- amorphous InGaZnO4 of low density (5.24 g/cm³), Ga atom (neighbours O at 1.84, 1.85 and 1.95 Å; H at 1.57 Å; nearest metal Ga at 3.10 Å; 1.57 Å from the defect) at an O vacancy holding one H (charge +1; as H on metal; the missing O was bonded to 2 Ga and 1 Zn; nearest metals Ga at 1.9 Å, Zn at 2.7 Å, Ga at 3.1 Å, Zn at 3.2 Å and Ga at 3.3 Å): HSE06 on r2SCAN geometries (remark: such values missed their lab check; a learned potential made the glass; the sign means little, as η is near 1) ⁷¹Ga QCC (C_Q) 20.3 MHz, quadrupolar asymmetry parameter η_Q 0.98
- amorphous In-Ga-Zn oxide (In:Ga:Zn = 2:2:1), Ga atom (bonded to 4 O; 3.03 Å from the defect) at interstitial H (charge +1; as a hydroxyl; nearest metals In at 2.6 Å, Ga at 2.6 Å, In at 2.7 Å, Ga at 2.7 Å and Ga at 3.0 Å): r2SCAN meta-GGA (remark: such values missed their lab check; a learned potential made the glass) ⁷¹Ga QCC (C_Q) -9.6 MHz, quadrupolar asymmetry parameter η_Q 0.18
- amorphous mixed oxide of indium, gallium and zinc in the atomic proportions 3:1:1, Ga atom (bonded to 4 O; 3.87 Å from the defect) at interstitial H (charge -1; as H on metal; nearest metals In at 1.8 Å, In at 2.2 Å, Ga at 2.9 Å, In at 3.0 Å and Zn at 3.7 Å): LAK on r2SCAN geometries (remark: such values missed their lab check; a learned potential made the glass; usually not the lowest form at this charge; includes a lasting rearrangement of the glass) ⁷¹Ga QCC (C_Q) -18.0 MHz
- amorphous ternary oxide containing indium and gallium in a mole ratio of 1 to 1, Ga atom (bonded to 4 O at 1.80 to 1.96 Å), quenched sample no. 3, free of defects: HSE06 on r2SCAN geometries (remark: such values missed their lab check; a learned potential made the glass) ⁷¹Ga QCC (C_Q) 24.4 MHz
- amorphous ternary oxide containing indium and gallium in a mole ratio of 3 to 1, Ga atom (with a share of the trapped electrons; neighbours O at 1.87, 1.87 and 1.90 Å; nearest metal Ga at 2.58 Å; 1.6 Å from the defect) at an O vacancy (charge 0; the missing O was bonded to 1 In and 2 Ga; nearest metals Ga at 1.6 Å, Ga at 1.9 Å, In at 2.0 Å, Ga at 3.2 Å and In at 3.2 Å): LAK on r2SCAN geometries (remark: such values missed their lab check; a learned potential made the glass) ⁷¹Ga QCC (C_Q) -14.1 MHz, quadrupolar asymmetry parameter η_Q 0.63
- amorphous mixed oxide of indium, gallium and zinc in the atomic proportions 2:1:1, Ga atom (bonded to 4 O at 1.83 to 1.89 Å) (the highest in coupling of 3 such), quenched sample no. 6, free of defects: r2SCAN meta-GGA (remark: such values missed their lab check; a learned potential made the glass) ⁷¹Ga QCC (C_Q) 19.0 MHz, quadrupolar asymmetry parameter η_Q 0.10
- amorphous mixed oxide of indium, gallium and zinc in the atomic proportions 1:3:2, Ga atom (bonded to 4 O; 3.29 Å from the defect) at an O vacancy holding one H (charge -1; as H on metal; the missing O was bonded to 2 In and 1 Ga; nearest metals Ga at 1.8 Å, In at 1.8 Å, In at 2.0 Å, Ga at 3.2 Å and Ga at 3.2 Å): LAK on r2SCAN geometries (remark: such values missed their lab check; a learned potential made the glass; it may ionize in a larger cell; metals trap two of the electrons, and in HSE06 such forms are almost never as stable as charge +1) ⁷¹Ga QCC (C_Q) 22.4 MHz
- amorphous ternary oxide containing gallium and zinc in a mole ratio of 1 to 1, Ga atom (bonded to 4 O at 1.82 to 1.89 Å) (the 2nd highest in coupling of 3 such), quenched sample no. 1, free of defects: HSE06 on r2SCAN geometries (remark: such values missed their lab check; a learned potential made the glass) ⁷¹Ga QCC (C_Q) -16.0 MHz